DFT results

Within PBEsol+D3(BJ), a 2D slab of rhombohedral bismuth selenide (space group R-3m, #166) (number of layers: 1) is found to have an ionization energy of 5.96 eV. Within PBE, the (11-20) surface plane of wurtzite zinc sulfide (3.8 Å thick layer) is found to have an ionization energy of 6.31 eV. When ZnS (phase not stated) is measured, the ionisation energy is 7.5 eV. The (010) surface plane of orthorhombic GeSiO4 (space group Cmmm, #65) (6.1 Å thick layer) was studied in HSE06@PBE, where its ionization energy equals 9.34 eV. Within r2SCAN, the (100) surface plane of monoclinic yttrium niobate (YNbO4) (space group P21, #4) (5.1 Å thick layer) (remark: doubtful) is found to have an ionization energy of 7.05 eV.